DFT results

r²SCAN+rVV10 predicts that zinc-blende-type Al0.67Sc0.33N alloyed with Ga at a cation fraction of 8.33% (cell and ions relaxed to zero stress, single Al28Sc16Ga4N48 SQS cell) has a mean Bader charge of Al of 2.48 e, a mean Bader charge of Sc of 1.87 e, a mean Bader charge of Ga of 1.60 e and a mean Bader charge of N of -2.20 e.
r²SCAN+rVV10 predicts that layered hexagonal (held flat) Al0.75Sc0.25N with compensating vacancies on 4.17% of the cation sites and compensating vacancies on 4.17% of the N sites (cell and ions relaxed to zero stress, single Al34Sc12N46 SQS cell) has a mean Bader charge of Al of 2.51 e, a mean Bader charge of Sc of 1.87 e and a mean Bader charge of N of -2.34 e.
r²SCAN+rVV10 predicts that layered hexagonal (held flat) Al0.75Sc0.25N with Gd on 4.17% of the cation sites (stress-free, one quasi-random Al34Sc12Gd2N48 cell) has a mean Bader charge of Al of 2.51 e, a mean Bader charge of Sc of 1.88 e, a mean Bader charge of Gd of 1.86 e and a mean Bader charge of N of -2.32 e.
r²SCAN+rVV10 predicts that O-deficient Al-doped monoclinic HfO2 (P21/c), 6.25% of cations replaced by Al, 1.56% of O sites vacant to balance the dopant and 3.12% more vacant and uncompensated (cell and ions relaxed to zero stress, single Hf30Al2O61 SQS cell) has a mean Bader charge of Al of 2.58 e, a mean Bader charge of Hf of 2.64 e and a mean Bader charge of O of -1.38 e.
r²SCAN+rVV10 predicts that wurtzite AlN with 4.17% Sr and 4.17% Ge on the cation sublattice (cell and ions relaxed to zero stress, single Al44Sr2Ge2N48 SQS cell) has a mean Bader charge of Al of 2.50 e, a mean Bader charge of Sr of 1.40 e, a mean Bader charge of Ge of 2.07 e and a mean Bader charge of N of -2.43 e.
r²SCAN+rVV10 gives zb-AlN:Ca,Ti with Ca on 4.17% and Ti on 4.17% of cation sites (cell and ions relaxed to zero stress, single Al44Ca2Ti2N48 SQS cell) a mean Bader charge of Al of 2.49 e, a mean Bader charge of Ti of 2.03 e, a mean Bader charge of Ca of 1.40 e and a mean Bader charge of N of -2.42 e.
r²SCAN+rVV10 gives halite-type Al0.83Sc0.17N with yttrium replacing 4.17% of the host cations (cell and ions relaxed to zero stress, single Al38Sc8Y2N48 SQS cell) a mean Bader charge of Al of 2.53 e, a mean Bader charge of Sc of 1.89 e, a mean Bader charge of Y of 1.96 e and a mean Bader charge of N of -2.40 e.
r²SCAN+rVV10 predicts that wurtzite AlN doped with Y (25% of all cation sites), with the dopants restricted to alternating c-planes (relaxed lattice, Al36Y12N48 simulation cell) has a mean Bader charge of Al of 2.48 e, a mean Bader charge of Y of 1.94 e and a mean Bader charge of N of -2.34 e.
r²SCAN+rVV10 predicts that wurtzite AlN containing 8.33 at.% lanthanum relative to total cations ((0001) film, in-plane biaxial strain -2%, a single quasi-random Al44La4N48 configuration) has a mean Bader charge of Al of 2.50 e, a mean Bader charge of La of 1.79 e and a mean Bader charge of N of -2.44 e.
r²SCAN+rVV10 predicts that In-substituted AlN in the layered hexagonal phase, kept flat, with In at 16.7% cation-site occupancy (cell and ions relaxed to zero stress, single Al40In8N48 SQS cell) has a mean Bader charge of Al of 2.52 e, a mean Bader charge of In of 1.66 e and a mean Bader charge of N of -2.37 e.
r²SCAN+rVV10 gives polar orthorhombic (Pca21) Hf0.5Zr0.5O2 with Al on 6.25% of the cation sites and compensating vacancies on 1.56% of the O sites ((111) film at -2% biaxial strain, one quasi-random Hf15Zr15Al2O63 cell) (remark: the polar phase is strongly distorted) a mean Bader charge of Al of 2.59 e, a mean Bader charge of Hf of 2.73 e, a mean Bader charge of Zr of 2.69 e and a mean Bader charge of O of -1.37 e.
r²SCAN+rVV10 gives rock salt Al0.75Sc0.25N with Ge on 6.25% of the cation sites and compensating vacancies on 2.08% of the cation sites (stress-free, one quasi-random Al32Sc12Ge3N48 cell) a mean Bader charge of Al of 2.53 e, a mean Bader charge of Sc of 1.90 e, a mean Bader charge of Ge of 2.10 e and a mean Bader charge of N of -2.29 e.